## an isolated pair of neutral Ne and Cl atoms, lowest electronic state found, head-on collision, by centre-of-mass energy
scalar-relativistic Hartree-Fock results
remark: not checked against measurements
distance of closest approach at 1 eV: 2.052 angstrom
distance of closest approach at 3 eV: 1.748 angstrom
distance of closest approach at 10 eV: 1.395 angstrom
distance of closest approach at 30 eV: 1.059 angstrom
distance of closest approach at 100 eV: 0.785 angstrom
distance of closest approach at 300 eV: 0.583 angstrom

## an isolated pair of neutral H and Se atoms, lowest electronic state found, head-on collision, by centre-of-mass energy
scalar-relativistic MP2 results
remark: not checked against measurements
distance of closest approach at 1000 eV: 0.1685 angstrom
distance of closest approach at 3000 eV: 0.0873 angstrom

## neutral Sc atom interacting with a neutral As atom in vacuum, head-on impact, CM-frame energies, lowest electronic state obtained
scalar-relativistic MP2 results
remark: not checked against measurements
distance of closest approach at 1 eV: 1.804 angstrom
distance of closest approach at 3 eV: 1.721 angstrom
distance of closest approach at 10 eV: 1.545 angstrom
distance of closest approach at 100 eV: 1.024 angstrom
distance of closest approach at 300 eV: 0.769 angstrom
distance of closest approach at 1000 eV: 0.533 angstrom

## neutral Cl atom interacting with a neutral Lu atom in vacuum, head-on impact, CM-frame energies, lowest electronic state obtained
scalar-relativistic MP2 results
remark: not checked against measurements
distance of closest approach at 1 eV: 1.716 angstrom
distance of closest approach at 3 eV: 1.662 angstrom
distance of closest approach at 10 eV: 1.528 angstrom
distance of closest approach at 30 eV: 1.324 angstrom
distance of closest approach at 300 eV: 0.814 angstrom
distance of closest approach at 1000 eV: 0.580 angstrom

## an isolated pair of neutral Cl and V atoms, lowest electronic state found, head-on collision, by centre-of-mass energy
scalar-relativistic LDA results
remark: not checked against measurements
distance of closest approach at 1 eV: 1.567 angstrom
distance of closest approach at 3 eV: 1.508 angstrom
distance of closest approach at 10 eV: 1.372 angstrom
distance of closest approach at 30 eV: 1.175 angstrom
distance of closest approach at 100 eV: 0.913 angstrom
distance of closest approach at 300 eV: 0.700 angstrom

## neutral B atom interacting with a neutral S atom in vacuum, head-on impact, CM-frame energies, lowest electronic state obtained
scalar-relativistic LDA results
remark: not checked against measurements
distance of closest approach at 1000 eV: 0.2824 angstrom
distance of closest approach at 3000 eV: 0.156 angstrom

## neutral V atom interacting with a neutral Os atom in vacuum, head-on impact, CM-frame energies, lowest electronic state obtained
scalar-relativistic r²SCAN results
remark: not checked against measurements; r2SCAN's free V atom has a configuration that isn't the lowest in CCSD(T); lacks spin-orbit coupling, which matters here
distance of closest approach at 1 eV: 1.535 angstrom
distance of closest approach at 3 eV: 1.491 angstrom
distance of closest approach at 10 eV: 1.391 angstrom
distance of closest approach at 30 eV: 1.246 angstrom
distance of closest approach at 100 eV: 1.042 angstrom

## neutral Li atom interacting with a neutral Lu atom in vacuum, head-on impact, CM-frame energies, lowest electronic state obtained
scalar-relativistic r²SCAN results
remark: not checked against measurements
distance of closest approach at 1 eV: 1.893 angstrom
distance of closest approach at 3 eV: 1.617 angstrom
distance of closest approach at 10 eV: 1.288 angstrom
distance of closest approach at 30 eV: 1.017 angstrom
distance of closest approach at 100 eV: 0.738 angstrom
distance of closest approach at 300 eV: 0.526 angstrom

## an isolated pair of neutral C and Cd atoms, lowest electronic state found, head-on collision, by centre-of-mass energy
scalar-relativistic CCSD(T) results
remark: not checked against measurements
distance of closest approach at 1 eV: 1.699 angstrom
distance of closest approach at 3 eV: 1.558 angstrom
distance of closest approach at 10 eV: 1.338 angstrom
distance of closest approach at 30 eV: 1.094 angstrom
distance of closest approach at 100 eV: 0.831 angstrom
distance of closest approach at 300 eV: 0.625 angstrom

## neutral V atom interacting with a neutral I atom in vacuum, head-on impact, CM-frame energies, lowest electronic state obtained
scalar-relativistic CCSD(T) results
remark: not checked against measurements
distance of closest approach at 1000 eV: 0.616 angstrom
distance of closest approach at 3000 eV: 0.4336 angstrom

## neutral Ar atom interacting with a neutral Ta atom in vacuum, head-on impact, CM-frame energies, lowest electronic state obtained
scalar-relativistic Hartree-Fock results
remark: not checked against measurements; lacks spin-orbit coupling, which matters here
distance of closest approach at 1 eV: 2.418 angstrom
distance of closest approach at 3 eV: 2.062 angstrom
distance of closest approach at 10 eV: 1.728 angstrom
distance of closest approach at 30 eV: 1.421 angstrom
distance of closest approach at 100 eV: 1.099 angstrom

## neutral Sb atom interacting with a neutral I atom in vacuum, head-on impact, CM-frame energies, lowest electronic state obtained
scalar-relativistic LDA results
remark: not checked against measurements
distance of closest approach at 1 eV: 2.071 angstrom
distance of closest approach at 3 eV: 1.990 angstrom
distance of closest approach at 10 eV: 1.817 angstrom
distance of closest approach at 30 eV: 1.580 angstrom
distance of closest approach at 100 eV: 1.273 angstrom
distance of closest approach at 300 eV: 1.008 angstrom

## neutral H atom interacting with a neutral Mg atom in vacuum, head-on impact, CM-frame energies, lowest electronic state obtained
scalar-relativistic LDA results
remark: not checked against measurements
distance of closest approach at 1 eV: 1.185 angstrom
distance of closest approach at 3 eV: 1.067 angstrom
distance of closest approach at 10 eV: 0.850 angstrom
distance of closest approach at 30 eV: 0.587 angstrom
distance of closest approach at 100 eV: 0.3433 angstrom
distance of closest approach at 300 eV: 0.2044 angstrom

## an isolated pair of neutral As and Pd atoms, lowest electronic state found, head-on collision, by centre-of-mass energy
scalar-relativistic LDA results
remark: not checked against measurements
distance of closest approach at 1000 eV: 0.632 angstrom
distance of closest approach at 3000 eV: 0.4573 angstrom

## neutral S atom interacting with a neutral Tl atom in vacuum, head-on impact, CM-frame energies, lowest electronic state obtained
scalar-relativistic ωB97M-V results
remark: not checked against measurements; lacks spin-orbit coupling, which matters here
distance of closest approach at 1 eV: 1.818 angstrom
distance of closest approach at 3 eV: 1.739 angstrom
distance of closest approach at 10 eV: 1.579 angstrom
distance of closest approach at 30 eV: 1.363 angstrom
distance of closest approach at 100 eV: 1.087 angstrom

## an isolated pair of neutral H and Nb atoms, lowest electronic state found, head-on collision, by centre-of-mass energy
scalar-relativistic Hartree-Fock results
remark: not checked against measurements
distance of closest approach at 1 eV: 1.293 angstrom
distance of closest approach at 3 eV: 1.182 angstrom
distance of closest approach at 10 eV: 0.977 angstrom
distance of closest approach at 30 eV: 0.752 angstrom
distance of closest approach at 100 eV: 0.522 angstrom
distance of closest approach at 300 eV: 0.335 angstrom

## an isolated pair of neutral Ba and Os atoms, lowest electronic state found, head-on collision, by centre-of-mass energy
scalar-relativistic MP2 results
remark: not checked against measurements; lacks spin-orbit coupling, which matters here
distance of closest approach at 30 eV: 1.494 angstrom
distance of closest approach at 100 eV: 1.253 angstrom

## neutral H atom interacting with a neutral Bi atom in vacuum, head-on impact, CM-frame energies, lowest electronic state obtained
scalar-relativistic MP2 results
remark: not checked against measurements; lacks spin-orbit coupling, which matters here
distance of closest approach at 1 eV: 1.288 angstrom
distance of closest approach at 3 eV: 1.200 angstrom
distance of closest approach at 10 eV: 1.028 angstrom
distance of closest approach at 30 eV: 0.816 angstrom
distance of closest approach at 100 eV: 0.574 angstrom

## an isolated pair of neutral Ne and La atoms, lowest electronic state found, head-on collision, by centre-of-mass energy
scalar-relativistic CCSD(T) results
remark: not checked against measurements
distance of closest approach at 3000 eV: 0.3406 angstrom

## an isolated pair of neutral H and Ar atoms, lowest electronic state found, head-on collision, by centre-of-mass energy
scalar-relativistic LDA results
remark: not checked against measurements
distance of closest approach at 1 eV: 1.550 angstrom
distance of closest approach at 3 eV: 1.211 angstrom
distance of closest approach at 10 eV: 0.881 angstrom
distance of closest approach at 30 eV: 0.652 angstrom
distance of closest approach at 100 eV: 0.4345 angstrom
distance of closest approach at 300 eV: 0.256 angstrom

## neutral Ti atom interacting with a neutral La atom in vacuum, head-on impact, CM-frame energies, lowest electronic state obtained
scalar-relativistic CCSD(T) results
remark: not checked against measurements; less sure, as one determinant describes the pair poorly
distance of closest approach at 1 eV: 1.920 angstrom
distance of closest approach at 3 eV: 1.817 angstrom
distance of closest approach at 10 eV: 1.629 angstrom

## neutral Ne atom interacting with a neutral Co atom in vacuum, head-on impact, CM-frame energies, lowest electronic state obtained
scalar-relativistic Hartree-Fock results
remark: not checked against measurements
distance of closest approach at 1 eV: 2.079 angstrom
distance of closest approach at 3 eV: 1.664 angstrom
distance of closest approach at 10 eV: 1.348 angstrom
distance of closest approach at 30 eV: 1.103 angstrom
distance of closest approach at 100 eV: 0.831 angstrom
distance of closest approach at 300 eV: 0.596 angstrom

## neutral Cs atom interacting with a neutral Bi atom in vacuum, head-on impact, CM-frame energies, lowest electronic state obtained
scalar-relativistic LDA results
remark: not checked against measurements
distance of closest approach at 300 eV: 1.067 angstrom
distance of closest approach at 1000 eV: 0.796 angstrom
distance of closest approach at 3000 eV: 0.583 angstrom

## neutral Au atom interacting with a neutral Hg atom in vacuum, head-on impact, CM-frame energies, lowest electronic state obtained
scalar-relativistic LDA results
remark: not checked against measurements
distance of closest approach at 1 eV: 2.103 angstrom
distance of closest approach at 3 eV: 1.993 angstrom
distance of closest approach at 10 eV: 1.802 angstrom
distance of closest approach at 30 eV: 1.580 angstrom
distance of closest approach at 100 eV: 1.305 angstrom
distance of closest approach at 300 eV: 1.050 angstrom